Simulation summary

Task: estimate the the study of adsorption in HSE06 (starting from r2SCAN's structures) result for an ilmenite-type CuVO3(0001) slab in R-3.
Answer: adsorption energy of CO by HSE06 -1.11 eV, adsorption energy of H2O by HSE06 -0.55 eV and adsorption energy of CO less that of H2O by HSE06 -0.56 eV

Q: What does the study of adsorption in HSE06 (starting from r2SCAN+rVV10's structures) give for a PdPt3Sn4S4(001) slab in P-1?
A: The adsorption energy of CO by HSE06 is -0.87 eV.

Q: What does the study of adsorption in HSE06 (starting from r2SCAN's structures) give for the (100) surface of Co4Sc3Cr2V3O16 in P21 (slab: large)?
A: The adsorption energy of CO by HSE06 is -1.29 eV.

Q: What does the study of adsorption in HSE06 (starting from r2SCAN's structures) give for a NaCuSe(11-20) slab in P63/mmc?
A: The adsorption energy of CO by HSE06 is -0.68 eV.

Q: What does the study of adsorption in HSE06 (starting from r2SCAN's structures) give for a scandium(III) telluride(010) slab in C2/m?
A: The adsorption energy of CO by HSE06 is -0.55 eV.

Q: What does the study of adsorption in HSE06 (starting from r2SCAN+rVV10's structures) give for a rhenium ditelluride(001) slab in P-1?
A: The adsorption energy of CO by HSE06 is 0.00 eV.

Task: estimate the the study of adsorption in HSE06 (starting from r2SCAN+rVV10's structures) result for an AcScS3(100) slab in Pnma (slab: large).
Answer: adsorption energy of CO by HSE06 -0.42 eV

Q: What does the study of adsorption in HSE06 (starting from r2SCAN+rVV10's structures) give for a Cu2ReCl6(100) slab in Pnn2 (slab: large)?
A: The adsorption energy of CO by HSE06 is -0.54 eV.

Task: estimate the the study of adsorption in HSE06 (starting from r2SCAN's structures) result for the (100) surface of Na2CuAs in Cmcm.
Answer: adsorption energy of CO by HSE06 -0.12 eV

Q: What does the study of adsorption in HSE06 (starting from r2SCAN's structures) give for a Ba3Nb2VO9(10-10) slab in P63mc?
A: The adsorption energy of CO by HSE06 is -1.02 eV.

Task: estimate the the study of adsorption in HSE06 (starting from r2SCAN's structures) result for a LiCu3Ti2O6(001) slab in C2/m.
Answer: adsorption energy of CO by HSE06 -1.49 eV

Q: What does the study of adsorption in HSE06 (starting from r2SCAN+rVV10's structures) give for an AgInHfS4(011) slab in Imma (slab: large)?
A: The adsorption energy of CO by HSE06 is -1.10 eV.

Task: estimate the the study of adsorption in HSE06 (starting from r2SCAN's structures) result for the (100) surface of Ni5OF8 in Immm.
Answer: adsorption energy of CO by HSE06 -0.60 eV

Task: estimate the the study of adsorption in HSE06 (starting from r2SCAN+rVV10's structures) result for an As2TeSe2(100) slab in C2/m.
Answer: adsorption energy of CO by HSE06 -0.02 eV

Task: estimate the the study of adsorption in HSE06 (starting from r2SCAN's structures) result for the (10-12) surface of LiBaP in P63/mmc (slab: large).
Answer: adsorption energy of CO by HSE06 -0.70 eV

Q: What does the study of adsorption in HSE06 (starting from r2SCAN+rVV10's structures) give for the (0001) surface of Y7Sb3Se6 in P-31m (slab: large)?
A: The adsorption energy of CO by HSE06 is -0.50 eV.

Q: What does the study of adsorption in HSE06 (starting from r2SCAN's structures) give for a CuTaO3(0001) slab in R-3 (slab: large)?
A: The adsorption energy of CO by HSE06 is -1.02 eV.

Task: estimate the the study of adsorption in HSE06 (starting from r2SCAN's structures) result for a MnHfO3(0001) slab in R-3 (slab: large).
Answer: adsorption energy of CO by HSE06 -0.30 eV

Task: estimate the the study of adsorption in HSE06 (starting from r2SCAN's structures) result for an AgScHfSe4(101) slab in Imma.
Answer: adsorption energy of CO by HSE06 -0.62 eV

Task: estimate the the study of adsorption in HSE06 (starting from r2SCAN's structures) result for a silver hexafluorotantalate(102) slab in P42/mcm.
Answer: adsorption energy of CO by HSE06 -0.47 eV

Q: What does the study of adsorption in HSE06 (starting from r2SCAN's structures) give for a NiGeO3(0001) slab in R-3 (slab: large)?
A: The adsorption energy of CO by HSE06 is -0.36 eV.

Task: estimate the the study of adsorption in HSE06 (starting from r2SCAN+rVV10's structures) result for a Zn3BeTe4(102) slab in I-42m (slab: large).
Answer: adsorption energy of CO by HSE06 -0.67 eV

Q: What does the study of adsorption in HSE06 (starting from r2SCAN+rVV10's structures) give for a KLaCu2Sb2S6(010) slab in Pmn21?
A: The adsorption energy of CO by HSE06 is -0.29 eV.

Task: estimate the the study of adsorption in HSE06 (starting from r2SCAN's structures) result for a CuZn2AlS4(110) slab in Pmn21 (slab: large).
Answer: adsorption energy of CO by HSE06 -0.47 eV